the reaction PF2O* → PF2* + O* on Rh(100) was studied in rev-vdW-DF2, where its r(O···P) of the scissile bond in the transition structure equals 2.00 Å, its ν_imag of the transition state (magnitude, slab frozen) equals 175 cm-1, its q_Bader(ads) at the TS equals -0.62 e and its E_ZPE(TS) − E_ZPE(IS) equals -0.05 eV.